Calculated properties

- KZn2Sb2 (I4/mmm): r²SCAN formation energy -0.33 eV/atom
- Ti2PN (P63/mmc): r²SCAN formation energy -1.57 eV/atom
- LiAl3 (P4/mmm): r²SCAN formation energy -0.05 eV/atom
- B2O3 (Fdd2): r²SCAN formation energy -2.50 eV/atom [expt.: B2O3 (hexagonal, P3121): formation enthalpy -1272.8 kJ/mol, or -2.6383 eV/atom (298 K)]
- LaTcSi3 (I4mm): GGA-PBEsol formation energy -0.60 eV/atom
- PbI2 (P42/nmc): r2SCAN+rVV10 formation energy -0.63 eV/atom [expt.: PbI2 (CdI2 type, P-3m1): formation enthalpy -175 kJ/mol]
- TaNb2MoCo2 (Fmm2): r²SCAN formation energy -0.07 eV/atom
- Ba2HOI (Cmme): r2SCAN+rVV10 formation energy -2.06 eV/atom
- CsCuMgTe2 (Cccm): r2SCAN+rVV10 formation energy -0.89 eV/atom
- SrPt3Tl2 (P6/mmm): r²SCAN formation energy -0.42 eV/atom
- Nb3N5 (Cmcm): r²SCAN formation energy -1.07 eV/atom
- Nb2PN (P63/mmc): r2SCAN+rVV10 formation energy -1.04 eV/atom